First-principles data

orthorhombic Cs₂Ni₃Se₄(110) in Fmmm, no. 69, slab thickness = 5.4 Å | PET-OMat-S (machine-learned potential) | surface energy σ: 0.5 J/m2
Ni2InSb in Pmn21, (100) surface, 3.8 Å film | PBEsol | surface energy σ: 1.1 J/m2
rhombohedral Zn₂AsBr(112̄0) in R3m, no. 160, slab thickness = 10.1 Å | r2SCAN+rVV10 | surface energy σ: 0.4 J/m2
alpha-V2O5 in Pmmn, (010) surface, 17.5 Å film | revTPSS (remark: doubtful: it includes the strain energy of another functional's geometry) | surface energy σ: 0.6 J/m2